DFT results

Calculations on monoclinic FeCo2In3Ga (space group C2/m, No. 12) with SevenNet-l3i5 (machine-learned potential) yield a volume of 16.6 Å³/atom.

With PBEsol, we obtain for Nb2WAu2 (space group I4/mmm) a volume of 16.8 Å³/atom.